Simulation summary

crystal; space group; case; method; result
monoclinic GaAl₃BP₅; Cm, #8; -1% uniaxial deformation along [001]; HSE06; "longest B–neighbour distance in the first coordination sphere 2.151 Å; average strain perpendicular to the loading direction 0.309 %"
monoclinic Nb₂Hf₂B₃; C2/m, #12; (001) biaxial strain, ε = +1%; r2SCAN; "longest B–neighbour distance in the first coordination sphere 2.446 Å; out-of-plane strain ε_⊥ for the (001) orientation -0.712 %"